## barium manganese oxide Ba₂MnO₃ (C2/c, #15), (101̄) slab
PET-MAD, on structures that it relaxed and DFT didn't results
remark: on (10−1), next to Mn
H₂ dissociation barrier from the adsorbed state, with energies and relaxed structures from a machine-learned interatomic potential: 0.12 eV
MLIP transition-state energy for H₂ dissociation on MLIP-relaxed structures: -0.52 eV

## barium manganese oxide BaMnO₂ (P3₁21, #152), (011̄2) slab
PET-MAD, on structures that it relaxed and DFT didn't results
remark: on (01−12), next to Mn
H₂ dissociation barrier from the adsorbed state, with energies and relaxed structures from a machine-learned interatomic potential: 0.01 eV
MLIP transition-state energy for H₂ dissociation on MLIP-relaxed structures: -0.59 eV
H₂ dissociation final-state energy E_FS (adjacent fragments, ML potential energies and geometries): -0.90 eV

## cobalt gallium germanide Co₅Ga₄Ge (R3̄m, #166), (112̄0) slab
PET-MAD, on structures that it relaxed and DFT didn't results
remark: on (11−20), next to Co
H₂ dissociation barrier from the adsorbed state, with energies and relaxed structures from a machine-learned interatomic potential: 0.04 eV
MLIP transition-state energy for H₂ dissociation on MLIP-relaxed structures: -0.30 eV
H₂ dissociation final-state energy E_FS (adjacent fragments, ML potential energies and geometries): -0.75 eV